Computed values

Task: estimate the SevenNet-0 (machine-learned potential) result for GaYO₂S (P4mm).
Answer: E_form -2.28 eV atom⁻¹

Task: estimate the r2SCAN result for Na2SnGeI6 (R3).
Answer: E_form -0.96 eV atom⁻¹

Q: What does optB88-vdW give for rock-salt lanthanum mononitride (Fm3̄m)?
A: The E_form is -1.57 eV atom⁻¹.
Experiment gives it a formation enthalpy of -301.5 kJ/mol, or -1.562 eV/atom (298 K).

Q: What does vdW-DF-C09 give for TiOsIn2 (F-43m) (remark: doubtful: it includes the strain energy of another functional's geometry)?
A: The E_form is 0.16 eV atom⁻¹.

Task: estimate the r2SCAN+rVV10 result for AlB2-type zirconium boride.
Answer: E_form -1.09 eV atom⁻¹
Measurements on ZrB2 (P6/mmm) find a formation enthalpy of -322.59 kJ/mol (298 K).

Q: What does r2SCAN+SOC give for InAlY₂I₈ (P1̄) (remark: doubtful: it includes the strain energy of another functional's geometry)?
A: The E_form is -1.29 eV atom⁻¹.

Q: What does r2SCAN give for CuAu₂SbS₄ (I4̄2m)?
A: The E_form is -0.06 eV atom⁻¹.

Q: What does HSE06 give for Sn₅S₂Se₂Te (R3m)?
A: The E_form is -0.34 eV atom⁻¹.

Task: estimate the PET-OMat-S+D3(BJ) (machine-learned potential) result for PtSe2I6 (P-1).
Answer: E_form -0.35 eV atom⁻¹

Task: estimate the AM05 result for CuIn4Sb4S (R3m).
Answer: E_form 0.00 eV atom⁻¹

Q: What does r2SCAN give for HfRuIr6 (P4/mmm)?
A: The E_form is -0.38 eV atom⁻¹.

Task: estimate the PBEsol result for Ge5Sn3C6 (Cm).
Answer: E_form 0.67 eV atom⁻¹

Task: estimate the r2SCAN result for W₄Zn₃MgO₁₆ (P2).
Answer: E_form -2.27 eV atom⁻¹

Task: estimate the BEEF-vdW result for Rh₂RuTa (P4/mmm).
Answer: E_form -0.46 eV atom⁻¹

Q: What does HSE06 give for Sn₄AuNi (P4/mmm)?
A: The E_form is -0.09 eV atom⁻¹.

Q: What does PET-OMat-S (machine-learned potential) give for Tl₄Hg₃CdCl₄ (I4̄2m)?
A: The E_form is -0.73 eV atom⁻¹.

Q: What does PBEsol give for Ag2TeF6 (P-31m) (remark: doubtful: it relaxed to a cell whose proportions differ from the given one's by over 8%)?
A: The E_form is -1.54 eV atom⁻¹.

Task: estimate the MS1 result for BiLi₂NaBr₆ (R3̄).
Answer: E_form -1.33 eV atom⁻¹

Q: What does rev-vdW-DF2 give for Ge₃SbGaTe₆ (R3m) (remark: doubtful: it includes the strain energy of another functional's geometry)?
A: The E_form is -0.13 eV atom⁻¹.

Q: What does PET-OMat-S (machine-learned potential) give for Co₅NiTi (P4/mmm)?
A: The E_form is 0.15 eV atom⁻¹.

Task: estimate the vdW-DF-C09 result for PtHfO₄ (I4₁md) (remark: doubtful: it includes the strain energy of another functional's geometry).
Answer: E_form -2.25 eV atom⁻¹

Task: estimate the HSE06 result for Li₂Rb₂SeTe (P4mm).
Answer: E_form -1.23 eV atom⁻¹

Q: What does HSE06 give for Zn₃Ag₂Sc (P6/mmm)?
A: The E_form is -0.18 eV atom⁻¹.

Task: estimate the MACE-MPA-0 (machine-learned potential) result for AgPdBa₂C (P4/mmm).
Answer: E_form -0.07 eV atom⁻¹